Simulation summary

reactant complex of the gas-phase protolysis NbH3Cp2 + HCl → NbH2Cp2Cl + H2, singlet by r²SCAN-D4//ωB97X-D3(BJ) (remark: not checked against measurements) => ΔH(298 K) relative to separated reactants -32.7 kJ/mol
bare m-ZrO₂(1̄11) surface, S atom (bonded to 2 H, and to Zr of the surface; donating an H bond to O) of intact adsorbed H2S, coverage 0.75 per nm² by r²SCAN on r²SCAN+rVV10 geometries (remark: at best metastable, as a reacted form is lower) => ground-state partial charge on S from Bader analysis -0.13 e, Bader charge of S with the core hole (hole charge included) -0.12 e, adsorbate Bader electron gain in the core-hole state (overstates charge transfer) 0.25